| Formula | Space group | System | Method | Remark | Result |
|---|---|---|---|---|---|
| β-gallium sesquioxide | C2/m | silver dopant on a gallium site, charge -1, spin 1/2, on the Ga site with 6 O at a mean 2.00 Å, about C1 symmetry, nucleus: Ga with 6 O at 1.95 to 2.10 Å, 3.14 Å from the atom with the most spin | r²SCAN on HSE06 geometries | - | quadrupole coupling eQVzz/h of ⁶⁹Ga 13.9 MHz; net spin on the atom (in its Voronoi cell) -0.002 electrons |
| hydrogenated amorphous silicon, with 10% H (modelled as H12Si108) | - | reaction Si-H + H2S → Si-SH + H2 of one molecule with one Si-H bond, at one 1.49 Å bond picked as typical, with the attacked Si bonded to 1 H and 3 Si, and the leaving H to 1 Si | r²SCAN+rVV10 | a learned potential made the glass; some cells of the glass have a lower form | zero-point correction to the reaction energy (from the free gas and the empty glass, with the by-product removed to the gas) -0.07 eV |
| elementary step HI_ad → H_ad + I_ad on the Ru(0001) surface in the presence of 9.8 coadsorbed CO per nm² | - | lateral cell area: 1.02 nm² | RPBE//rev-vdW-DF2 | any barrier to entering the layer is left out; the saddle is mainly another motion than the bond's breaking | energy of the transition state relative to the gas-phase reactant 0.63 eV |
| a single Co adatom at an A step (with a square microfacet) of Pt(111) | - | - | RPBE | - | energy at the step's foot relative to the terrace -0.870 eV |
| sapphire (aluminum(III) oxide) | - | carbon dopant on an oxygen site paired with a calcium dopant on an aluminum site, charge 0, spin 1/2, about C1 symmetry, nucleus: Al with 5 O at 1.77 to 2.20 Å and 1 C at 1.94 Å, 1.94 Å from the atom with the most spin | PBEsol on HSE06 geometries | this charge is never the stable one | quadrupole coupling eQVzz/h of ²⁷Al -8.81 MHz; net spin on the atom (in its Voronoi cell) 0.040 electrons |
| C on N's site with added H near the interface of Al2O3 on GaN(0001) | - | interface 1 (Al2O3 on Ga-polar GaN(0001)), 1.5 Å into the GaN | DFT-HSE06 | one site in one model; its depth differs with its charge; not checked against measurements | binding energy (positive if bound) relative to interstitial H 5.1 Å into the GaN (Fermi level at mid-gap of GaN) 1.57 eV; binding energy (positive if bound) relative to interstitial H 5.1 Å into the GaN (Fermi level at the CBM of GaN) 0.88 eV |
| amorphous indium gallium oxide with an atomic In:Ga ratio of 1:2 | - | 18 O atoms (those within 4 Å of the defect) at an O vacancy with one H 2.3 Å away (charge -1; as H on metal; the missing O was bonded to 1 In and 3 Ga; the metals nearest to the vacant site are Ga at 1.6 Å, Ga at 1.7 Å, Ga at 2.3 Å, In at 2.7 Å and Ga at 3.3 Å) | DFT-r2SCAN | not checked against measurements; a learned potential made the glass; metals trap two of the electrons, and in HSE06 such forms are almost never as stable as charge +1; without the cell's charged background, about 0.2 eV higher per unit of positive charge | mean initial-state O 1s binding-energy shift (relative to the same atoms without the defect) -0.13 eV |
| amorphous HfO2 on monolayer WS2 | - | Hf atom (bonded to 5 O at 1.94 to 2.56 Å and 1 S at 2.93 Å; 2.0 Å from the defect's centre; 1.4 Å into the amorphous HfO2 from the interface) at an O dangling bond (backed by two Hf) (charge -1; 1.2 Å into the amorphous HfO2 from the interface) in a stack | r²SCAN ΔSCF on HSE06+D3(BJ) geometries | atoms' shifts narrowly missed their lab check; one small model of the interface; the frozen core made Hf's shifts 21% too large in test molecules | core-level Hf 4f binding-energy shift (relative to the mean line inside the amorphous HfO2 without the defect) -0.84 eV |
| amorphous In-Ga-Zn-O (In:Ga:Zn = 2:1:3) | - | Zn atom (bonded to 4 O at 1.86 to 2.03 Å), defect-free quenched configuration #3 | HSE06 on r²SCAN geometries | such values missed their lab check; a learned potential made the glass | quadrupole coupling C_Q of ⁶⁷Zn 25.6 MHz |
| clean (111) surface of palladium | - | Cl atom (bonded to 3 Pd of the surface) of the adsorbed product of the step TiCl4 → TiCl3* + Cl*, adsorbed at an areal density of 0.95/nm² | r²SCAN ΔSCF on r²SCAN+rVV10 geometries | its lab check passed, but had no case like this; the product may have lower forms | core-level Cl 2p3/2 binding energy (from the Fermi level, calibrated to one measured line) 197.96 eV |
| CH3CCC* → CH2CCC* + H* on Co/Si-terminated CoSi2(110) | - | - | r²SCAN+rVV10//rev-vdW-DF2 | the same calculation in rev-vdW-DF2 missed its lab check | activation barrier from the adsorbed reactant 0.65 eV |
| cubic hafnium(IV) carbide | Fm-3m | lanthanum dopant on a hafnium site, Δμ_i ≤ 0 and vacancy E_f ≥ 0 as the only bounds on the rich limits, no limits from other compounds | RPBE on r²SCAN geometries | not checked against measurements | solution energy (Hf-rich, La from bulk La) 3.93 eV; solution energy (C-rich, La from bulk La) 2.81 eV |
| amorphous indium zinc oxide with an atomic In:Zn ratio of 2:1 | - | O atom (bonded to 2 In and 2 Zn; 3.35 Å from the defect) at an O vacancy (charge 0; the missing O was bonded to 4 In; nearest metals In at 2.0 Å, In at 2.0 Å, In at 2.5 Å, In at 2.6 Å and In at 3.3 Å) | LAK on r²SCAN geometries | such values missed their lab check; a learned potential made the glass; it may ionize in a larger cell; includes a lasting rearrangement of the glass | quadrupole coupling C_Q of ¹⁷O 2.15 MHz |
| dissociation of Al(CH3CH(CH2)CH3)Cl* into Al(CH3CH(CH2)CH3)* and Cl* on Al/Ru-terminated RuAl(110) | - | - | harmonic transition-state theory on optB88-vdW//rev-vdW-DF2 | the same calculation in rev-vdW-DF2 missed its lab check on barriers | log10 of the forward rate constant in s⁻¹ (200 °C) 9.8; log10 of the forward rate constant in s⁻¹ (300 °C) 10.4; log10 of the forward rate constant in s⁻¹ (400 °C) 10.7; log10 of the backward rate constant in s⁻¹ (300 °C, per site at unit coverages) 11.5 |
| hafnium zirconate | Pc | manganese dopant on a hafnium site, polar orthorhombic phase, Hf and Zr in alternate (001) planes, charge -2, spin 5/2, about C1 symmetry, nucleus: O with 2 Zr at 1.97 to 2.07 Å and 1 Mn at 2.21 Å, 2.21 Å from the atom with the most spin, mean of 2 alike | r²SCAN on HSE06 geometries | - | net spin on the atom (in its Voronoi cell) 0.044 electrons |
| hydroxylated (111) surface of bixbyite-type In2O3 with a bridging OH coverage of 3.4 nm⁻² | - | surface In atom (bonded to 5 O, and to O of the adsorbate; 1.4 Å below the adsorbate-free surface's top heavy atom; one of 2 alike) beside the adsorbed product of the step OH* + MeOH → OMe* + H2O, adsorbed at an areal density of 0.56/nm² | r²SCAN ΔSCF on r²SCAN+rVV10 geometries | the product may have lower forms | core-level In 3d5/2 binding-energy shift (relative to the substrate's own line) 0.19 eV; initial-state part of the In 3d5/2 shift (relative to the substrate's own line) 0.09 eV; final-state (screening) part of the In 3d5/2 shift (relative to the substrate's own line) 0.10 eV |